[Cu(C₃H₄N₂)(H₂O)₅]²⁺ in aqueous solution, octahedral, doublet, ligand bound by 1 ring N, protonated at ring N; ligand, in any protonation state: pyrazole | ωB97M-V/SMD//B3LYP-D4 with no outer waters | HOMO energy -9.970 eV | LUMO energy (may be a diffuse state) -0.981 eV | continuum solvation energy -839.1 kJ/mol | dipole moment (about the center of mass) 9.96 D
pair of neutral Ne and Tc atoms in vacuum, collision: head-on, energy: CM frame, electronic state: lowest found | scalar-relativistic r²SCAN (remark: not checked against measurements; r2SCAN's free Tc atom has a configuration that isn't the lowest in CCSD(T)) | distance of closest approach (at 1 eV) 2.048 Å | distance of closest approach (at 3 eV) 1.768 Å | distance of closest approach (at 10 eV) 1.459 Å | distance of closest approach (at 30 eV) 1.200 Å | distance of closest approach (at 100 eV) 0.910 Å
Ag (space group No. 225), Mg on Ag's site at the intrinsic stacking fault on (111) | r²SCAN (VASP) (remark: not checked against measurements) | segregation energy (on the site nearest the fault plane, negative if bound) -0.011 eV
diamond cubic Si (space group Fd-3m), interstitial Co, charge +1, spin 1, about Td symmetry, nucleus: Si with 4 Si at 2.36 to 2.39 Å and 1 Co at 2.74 Å, 2.74 Å from the atom with the most spin, mean of 6 alike | r²SCAN on HSE06 geometries (remark: the isotropic part lacks core polarization) | isotropic ²⁹Si hyperfine coupling a -7.21 MHz | axial ²⁹Si hyperfine coupling b (A∥ = a + 2b) -1.17 MHz
gas-phase reaction ZnEt2 + H2S → ZnEt(SH) + C2H6 | CCSD(T)//PBE0-D3(BJ) (remark: not checked against measurements; the barrier from the reactants' complex may be much higher) | activation enthalpy at 298 K (one step, from separated reactants) 69.6 kJ/mol
thermal atomic layer deposition of ruthenium on Ru(0001) from bis(methylcyclopentadienyl)ruthenium followed by O₂, doses: 10 Pa for 2 s then 100 Pa for 10 s, with 5 s purges | a mean-field microkinetic model on RPBE//rev-vdW-DF2 (worse than guessing on published processes) (remark: this model missed its lab check; the model has no sink for the precursor's carbon, so any that stays limits growth; etching; that may be false, as this functional puts deposition too far uphill; etching may be this functional's error) | net Ru growth per cycle (400 °C) -1.2 atoms/nm²
pair of neutral Ca and Zn atoms in vacuum, lowest-energy state found, with respect to the isolated atoms | scalar-relativistic r²SCAN (remark: not checked against measurements) | interaction energy (0.2 Å apart) 11107.2 eV | interaction energy (0.25 Å apart) 6781.0 eV | interaction energy (0.3 Å apart) 4363.8 eV | interaction energy (0.35 Å apart) 2959.9 eV | interaction energy (0.4 Å apart) 2104.1 eV | interaction energy (0.45 Å apart) 1542.6 eV
clean W(110) surface, reaction Zr(NMe2)4 → Zr(NMe2)3* + NMe2* (Zr(NMe2)4 = tetrakis(dimethylamido)zirconium) at a full inhibitor layer of bis(dimethylamino)dimethylsilane (bound by SiMe2(NMe2)2 → SiC4H12N* + C2H6N*; 1.3 per nm²), supercell area 1.48 nm², p_gas = 10 Pa | transition-state theory on rev-vdW-DF2//r²SCAN+rVV10 (remark: not checked against measurements; a product has no bond to the surface, and might desorb; includes a rearrangement of the surface; the inhibitors move aside, over an unknown barrier; with estimated vibrations) | log10 of the net rate per site in s⁻¹, ignoring competing reactions (150 °C) -22.8 | log10 of the net rate per site in s⁻¹, ignoring competing reactions (250 °C) -19.7 | log10 of the net rate per site in s⁻¹, ignoring competing reactions (350 °C) -17.6